Simulation summary

## Na2LiAg3Cl6 (C2/m, #12)
DFT (r2SCAN) results
me* at 9° from the ab-plane normal: 0.38 m_0
conduction-band effective mass along b: 0.39 m_0
conduction-band effective mass at 9° from the a axis: 0.40 m_0

## Cs2GeW3O12 (C2, #5)
DFT (r2SCAN) results
me* at 21° from the ab-plane normal: 2.6 m_0
conduction-band effective mass along b: 3.0 m_0